DFT results

Within HISS, InGa3S2Se4 [#8] (remark: doubtful: it includes the strain energy of another functional's geometry) is found to have a mixing enthalpy with respect to I41md In2SSe2 and I41md Ga2SSe2 of 0.752 meV per atom.